Simulation summary

According to r2SCAN, cubic H₁₆Mg₆V (space group Fm-3m, cubic) has a V/N of 9 Å3/atom.

At the r2SCAN+rVV10 level, the 99Ru Mössbauer resonance in triclinic I₁₀RuY₆ (space group P-1, triclinic) shows a δ(Ru) relative to metallic Ru of 0.51 mm/s, a quadrupole coupling eQV_zz at the Ru site of 3.11 mm/s, an EFG V_zz (Ru) of 40.1 ×10²¹ V/m² and a Ru-site field-gradient asymmetry parameter of 0.04.

According to r2SCAN, monoclinic MnO₈Pd₂Zn₂ (space group C2/m, monoclinic) has a hole effective mass perpendicular to the ab plane of 1.9 m_e, an a-axis hole effective mass of 6.7 m_e and a hole mass along the b-axis of 14 m_e.

At the r2SCAN level, tetragonal zinc silicate (space group I-42d, tetragonal) shows an in-plane (ab) electron effective mass of 0.36 m_e and an electron effective mass along [001] of 0.38 m_e.

According to r2SCAN+rVV10, monoclinic AgTe₃Ti (space group P2₁/m, monoclinic) has a mean Ag Bader volume of 21.6 Å3, a mean Ti Bader volume of 10.9 Å3 and a mean Te Bader volume of 35.3 Å3.

According to r2SCAN, tetragonal La₃MoN₅ (space group I4/mcm, tetragonal) has an energy separation between the two highest valence bands of 0.00 eV.

At the r2SCAN level, trigonal CaO₆WZr (space group P-31c, trigonal) shows a formation enthalpy of -3.1 eV atom⁻¹.

At the r2SCAN+U level, rhombohedral NiO₂₄P₆Ti₃V₂ (space group R3, rhombohedral) shows a shortest P–O bond length of 1.48 Å, a shortest Ti–O bond length of 1.87 Å, a shortest Ni–O bond length of 1.98 Å and a shortest V–O bond length of 2.15 Å.

At the r2SCAN+U shifted to the HSE06 gap level, Co2SiO4 (space group Pnma) shows a long-wavelength index of refraction of 1.83, a clamped-ion dielectric permittivity ε(∞) of 3.34, a refractive index n (λ = 589 nm) of 1.86, a long-wavelength refractive-index anisotropy of 0.032, a birefringence at 589 nm of 0.034 and a V-number of 43. Measurements on Co2SiO4 (beta (modified spinel), Imma) find a refractive index of 1.93 (at 589 nm, middle principal value).

According to r2SCAN, monoclinic AgBiC₂O₆ (space group C2/c, monoclinic) has an energy separation between the two highest valence bands of 0.00 eV.

At the r2SCAN+rVV10 shifted to the HSE06 gap level, monoclinic BeSb₂ (space group C2/c, monoclinic) shows a computed onset–gap separation (E_onset − E_gap) of 0.16 eV, a photon energy hν at the 10 per micron onset of direct absorption of 1.79 eV, a coefficient of direct absorption for 589 nm light of 27 per μm and a photovoltaic efficiency limit of a 0.5 μm film from direct optical transitions of 17.5 %.

At the r2SCAN level, Ba4GaIr2O10 (space group Cmc21) shows a rigidity modulus of 42.6 GPa, an elastic modulus of 112 GPa, a negative ratio of transverse to axial strain of 0.32, a ρ_calc of 7.67 g/cm³, an incompressibility K of 104 GPa and an elastic anisotropy index Aᵁ of 0.26.

At the r2SCAN+rVV10 level, RbKTcBr6 (space group P-31c) shows a formation enthalpy of -1.2 eV atom⁻¹.

At the HSE06 level, C5H8N2O3 (space group P21) shows a computed E_gap of 6.0 eV.

According to r2SCAN+rVV10, (Cl2)(AsF6) (space group C2/m) has a hole mass along the b-axis of 6.3 m_e, an effective mass of holes in a direction inclined at 18° to [10−1] of 12 m_e and an effective mass of holes in a direction inclined at 20° to [101] of 29 m_e.

According to r2SCAN+rVV10, tetragonal Bi₂SrZn₂ (space group I4/mmm, tetragonal) has a N(E_F) with SOC of 0.21 per eV per atom.